Calculated properties

Task: estimate the GGA-PBE result for ScInN2 (space group P3m1).
Answer: wavenumber of the lowest-lying optical phonon at the Brillouin zone centre (negative if imaginary) 120.5 1/cm, orientationally averaged electronic relative permittivity ε_r,∞ 6.950 and isotropically averaged refractive index n(λ → ∞) 2.636